DFT results

Cs2FrI2Br in Cm by DFT (PBEsol) => min. optical phonon freq. at Γ (imag. as negative) 21.82 cm^-1, orientationally averaged electronic relative permittivity εr,∞ 2.851, direction-averaged n(0) 1.688
CdZn2Se3 in P3m1, at 4.5 GPa by GW (G0W0@r²SCAN) => theoretical direct band gap 2.174 eV
Li4In3Ga in P4/mmm, on the lattice of Mg4In3Ga by r²SCAN+rVV10 => DOS near EF (about ±0.2 eV) 0.327 states/eV per atom
RhNi in P4/mmm by PBEsol+DMFT => maximum PM-phase persistent d-shell moment 0.197 μ_B, largest instantaneous d-shell magnetic moment 1.267 μ_B, mass enhancement m*/m 1.495
Ca2RbCl5 in Immm by PET-MAD-S 1.6+D3(BJ) (machine-learned potential) => ΔEf -2.71 eV/atom
HgAu2SiTe4 in I-42m by DFT (r2SCAN) (remark: without LO-TO splitting) => ω_max(Γ) 326 cm^-1
SiC3N4 in Pm by DFT (r2SCAN) => theoretical VBM–CBM gap 1.77 eV
BaNiO3 in P63mc by DFT (PBEsol) => min. optical phonon freq. at Γ (imag. as negative) 40.88 cm^-1
Hg2Cd2MgO5 in P1 by DFT (r2SCAN) => volume per atom 15.8 Å^3/atom
PdTi in P4/nmm by hybrid DFT (HSE06) => theoretical VBM–CBM gap 0.00 eV
MoZr3 in P4/nmm by HSE12+SOC => theoretical VBM–CBM gap 0.00 eV
Al4FeMn3 in P4/mmm, +3% biaxial strain in the (110) plane, other dimensions held by DFT (PBEsol) => DOS near EF (about ±0.2 eV) 0.824 states/eV per atom, maximum site-projected spin moment 2.256 μ_B, avg. in-plane stress (+ = tension) 8.293 GPa
SnZn2Mg2SiO8 in C2/m by SevenNet-l3i5 (machine-learned potential) => volume per atom 11.0 Å^3/atom
half-Heusler TiCoSb in F-43m, +1.5% biaxial strain in the (001) plane by AM05 (remark: doubtful) => me* 2.28 mₑ
strontium selenide (SrSe) in R3m by DD-r²SCANH => theoretical direct band gap 4.127 eV; vs experimental value: SrSe (phase not stated): smallest direct gap 4.47 eV (2 K, at X)
ordered Mg0.75Cd0.25Te in P-43m, -1% uniaxial strain along [111] by hybrid DFT (HSE06) => volume per atom 33.9 Å^3/atom
AlWV in I4mm by DFT (PBEsol) => volume per atom 14.6 Å^3/atom
Mo3S2SeTe3 in Cm, at 6 GPa by HSE06+D3(BJ) => theoretical direct band gap 1.327 eV
NbRu2 in I4/mmm by DFT (PBEsol) => Debye characteristic temperature from elastic data 355.8 K
TiZrSe2S2 in P2/m by HSE06+D3(BJ) (remark: doubtful: the cell and its end members may not have kept one structure) => enthalpy of mixing ΔH_mix from the P2/m end members ZrTiS4 and ZrTiSe4 11.54 meV/atom
ordered Ge0.375Si0.625 in R3m, on the lattice of Sn3Si5 by DFT (PBEsol) => min. optical phonon freq. at Γ (imag. as negative) 67.72 cm^-1
NaIBr2 in R-3m by DFT (LDA) => ΔEf -1.12 eV/atom
Ir2HfMg in Fm-3m by SOGGA => volume per atom 15.6 Å^3/atom
Hf2OSe in P63/mmc by DFT (r2SCAN) => theoretical VBM–CBM gap 0.00 eV
Ga2TiZn in P4/mmm by PET-MAD-S 1.6 (machine-learned potential) => min. optical phonon freq. at Γ (imag. as negative) 136.1 cm^-1
IrNiSi2 in Pmc21 by rev-vdW-DF2 => DOS near EF (about ±0.2 eV) 0.345 states/eV per atom
Ta3Sn in Pm-3n, -1.5% uniaxial strain along [111] by TPSS => DOS near EF (about ±0.2 eV) 1.124 states/eV per atom
kesterite-type ZnCu2GeTe4, +2% uniaxial strain along [100] by DFT (r2SCAN) (remark: without LO-TO splitting) => ω_max(Γ) 212 cm^-1
Al2CuAgO4 in P-6m2, -1% biaxial strain in the (0001) plane by DFT (r2SCAN) => lattice parameter a 2.834 Å, c-axis length 11.82 Å, ρ 5.847 g cm⁻³, mean nearest-neighbour (NN) spacing 1.913 Å, minimum first-shell distance around O 1.866 Å, longest O bond length in the first coordination shell 2.112 Å
Ca6S5 in C2/m by N12 (remark: doubtful) => me* 0.61 mₑ
Ga5N3As2 in R3m, at 5 GPa by DFT (PBEsol) => volume per atom 14.7 Å^3/atom
Ba3GeS4O in R3m by DFT (r2SCAN) => volume per atom 28.8 Å^3/atom